Calculations on Zr<sub>6</sub>Pd<sub>16</sub>Ga<sub>7</sub> in Fm-3m with DFT (r2SCAN) yield a ΔE<sub>f</sub> of -0.77 eV/atom.
Calculations on Zr<sub>3</sub>InC<sub>2</sub>Sb in R3m with DFT (PBEsol) yield a ΔE<sub>f</sub> of -0.74 eV/atom.
With r2SCAN+rVV10, we obtain for CsHf<sub>8</sub>Zn<sub>2</sub>Bi<sub>4</sub> in P4/mmm a ΔE<sub>f</sub> of -0.26 eV/atom.
Calculations on ordered CaHf<sub>0.5</sub>Ti<sub>0.5</sub>O<sub>3</sub> in P2<sub>1</sub>/m with DFT (r2SCAN) yield a ΔE<sub>f</sub> of -3.55 eV/atom.
Calculations on lead monosulfide (PbS) in Cmcm with optB86b-vdW yield a ΔE<sub>f</sub> of -0.56 eV/atom. Experiment gives PbS (Fm-3m) a formation enthalpy of -0.5203 eV/atom (298 K).
With DFT (r2SCAN), we obtain for Y<sub>4</sub>Mg<sub>3</sub>S<sub>9</sub> in I4<sub>1</sub>/amd a ΔE<sub>f</sub> of -2.08 eV/atom.
With r2SCAN+rVV10, we obtain for KIn2 in Imma a ΔE<sub>f</sub> of -0.26 eV/atom.
With DFT (r2SCAN), we obtain for Sr<sub>3</sub>Ti<sub>2</sub>O<sub>7</sub> in P4/mmm a ΔE<sub>f</sub> of -3.41 eV/atom.